Tl₂ZrSe₃ (P2₁/m) | r²SCAN+rVV10 | elastic modulus c44: 23.8 GPa | elastic modulus c55: 26.1 GPa | elastic modulus c66: 16.4 GPa | elastic modulus c15: 7.3 GPa | elastic modulus c25: -11.2 GPa | elastic modulus c35: 2.8 GPa
Na₂Cd(PO₄)F (Pnma) | r²SCAN + spin-orbit coupling | valence-band spin-splitting energy: 0.00 meV | k-linear spin-splitting coefficient of the valence band: 0.00 eV Å | spin-orbit-induced spin splitting in the conduction band: 0.00 meV | spin-splitting strength α in the conduction band: 0.00 eV Å
Pt₄Cu₄Au₅ (I4/m) | r²SCAN | Re(ε) at 633 nm: -11 | Im(ε) at 633 nm: 19
BaSb₂Te₄ (Fdd2) | r²SCAN+rVV10 | E(VB) − E(VB−1): 0.11 eV